{"formula": "amorphous In-Ga-O with In:Ga = 3:1", "case": "O atom (neighbours In at 2.12 Å (which has 5 O), In at 2.16 Å (5 O), In at 2.27 Å (5 O), In at 2.34 Å (4 O); 3.14 Å from the defect) at an O vacancy with one H 2.3 Å away (charge -1; as H on metal; the missing O was bonded to 4 In; the metals nearest to the vacant site are Ga at 1.6 Å, In at 2.2 Å, In at 2.3 Å, In at 2.6 Å and In at 3.7 Å)", "xc": "r2SCAN ΔSCF", "remark": "not checked against measurements; a learned potential made the glass; it may ionize in a larger cell; metals trap two of the electrons, and in HSE06 such forms are almost never as stable as charge +1; without the cell's charged background, about 0.2 eV higher per unit of positive charge", "ΔBE(O 1s) relative to the O mean in the defect-free film [eV]": 0.08}
{"formula": "polar orthorhombic (Pca21) HfO2 with Al on 6.25% of the cation sites and Nb on 6.25% of the cation sites", "case": "coherent with the (001) plane of the polar phase at -2% biaxial strain, in its own most stable orientation, one SQS supercell (Hf28Al2Nb2O64)", "xc": "LDA", "remark": "not checked against measurements", "min(a_pc, b_pc, c_pc) [Å]": 4.842, "intermediate pseudo-cubic cell parameter [Å]": 5.075, "largest pseudocubic lattice parameter [Å]": 5.191}
{"formula": "diamond cubic Si", "sg": "Fd-3m", "case": "Au on Si's site next to interstitial Na, charge -1, spin 1/2, about C1 symmetry, nucleus: Si with 3 Si at 2.34 to 2.42 Å, 1 Au at 2.50 Å and 1 Na at 2.77 Å, with the most spin", "xc": "HSE06", "remark": "the isotropic part lacks core polarization", "²⁹Si HFC A_xx (principal value of smallest magnitude) [MHz]": -175, "intermediate-magnitude principal value of the ²⁹Si hyperfine tensor [MHz]": -176, "²⁹Si HF tensor principal value A_ii (largest in magnitude) [MHz]": -272}
{"formula": "pseudomorphic Al0.25Ga0.75As layer on a GaAs(001) substrate", "case": "added Ga atom (bonded to 3 Ga at 2.38 to 2.49 Å and 1 Al at 2.41 Å; 4.9 Å into the Al0.25Ga0.75As from the interface) at Ga on As's site (charge -1; spin moment 1 μB; 4.9 Å into the Al0.25Ga0.75As from the interface) in a stack", "xc": "HSE06", "remark": "one small model of the interface; the alloy is an ordered stand-in; not converged with the cell's size", "ground-state IAO charge of Ga [e]": -0.35}
{"formula": "4H-silicon carbide", "sg": "#186", "case": "complex formed by magnesium at the silicon position and boron at the carbon position, C(h) and Si(h) sites, total moment 0 μB at q = +3 and 1 μB at q = +2, metastable geometry at q = +2", "xc": "HISS + one-dimensional multiphonon theory with HSE06 coupling", "remark": "it has rearranged away from the named sites; the same atoms are lower as another defect; one charge is never the lowest (negative U); from an extrapolated curve; other routes probably dominate; such values missed their lab check badly, and real capture can be far faster", "direct NMP electron capture cross section, 300 K, charge state +3 [cm²]": 1.7e-21}
{"formula": "reaction CH3CH2OH* → CH3CHOH* + H* on Ru(0001) precovered with 0.6 p-cymene per nm²", "case": "1.59 nm² cell, cymene: p-cymene", "xc": "RPBE//rev-vdW-DF2", "remark": "not checked against measurements", "reaction energy for separately adsorbed reactants and products [eV]": 0.18}
{"formula": "RhAl", "sg": "Pm-3m", "case": "Co on Al's site, rich limits set by the pure elements or spontaneous vacancies, ignoring other compounds", "xc": "optB86b-vdW on r2SCAN geometries", "remark": "not checked against measurements", "Co impurity formation energy in the Rh-rich limit, referenced to bulk Co [eV]": 0.19, "Co impurity formation energy in the Al-rich limit, referenced to bulk Co [eV]": 1.92}
{"formula": "RP-phase Sr4Ti3O10 co-doped with 1 La and 1 Na at the Sr site per 2 f.u.", "case": "lowest-energy ordering found, relaxed to zero stress, SG P1, in-plane axes of the ideal Ruddlesden-Popper cell labeled a ≤ b", "xc": "r2SCAN+rVV10", "remark": "this method missed its lab check; the Ruddlesden-Popper cell can't hold tilts that may lower it; the cell is polar, so this may be a frozen ferroelectric's response; its force constants are noisier than usual", "soft TO mode frequency for E ∥ a [cm-1]": 80, "soft-mode frequency (E ∥ b) [cm-1]": 103, "wavenumber of the soft transverse optical phonon polarised along c [cm-1]": 195, "a-axis soft-mode contribution normalized to the a-axis ionic dielectric constant": 0.27, "relative weight of the soft mode in the phonon part of the permittivity (E ∥ b)": 0.16, "Δε_soft/ε_ion along c": 0.18}